Computed values

IrOF3 (space group Cc, no. 9) by r2SCAN => calculated direct band gap 1.53 eV
LiZn2InTe4 (space group I-42m, no. 121) by r2SCAN => calculated direct band gap 1.80 eV
Bi3AlO6 (space group R3) by HSE06 => calculated direct band gap 3.30 eV
Li2CuO2 (space group Immm, no. 71) by HSE06 => calculated direct band gap 3.96 eV
tetragonal KNbO3 by HSE06 => calculated direct band gap 3.83 eV
AlBO3 (space group R-3) by HSE06 => calculated direct band gap 7.32 eV
SrMgSe2 (space group R-3m, no. 166) by r²SCANh => calculated direct band gap 3.57 eV, ρ 4.44 g/cm3, E_hull (compound itself excluded from the hull) 65 meV per atom
Na(HF)2F·H2O (space group Cc, no. 9) by HSE06 => calculated direct band gap 8.05 eV
RbBaPdS7 (space group C2/m, no. 12) by HSE06 => calculated direct band gap 1.67 eV
Na3Ni3SnO8 (space group C2/m, no. 12) by r²SCAN+U => calculated direct band gap 0.77 eV
NaMgAlF6 (space group R3, no. 146) by HSE06 => calculated direct band gap 9.63 eV
SrAc2S4 (space group Cmcm) by HSE06 => calculated direct band gap 2.75 eV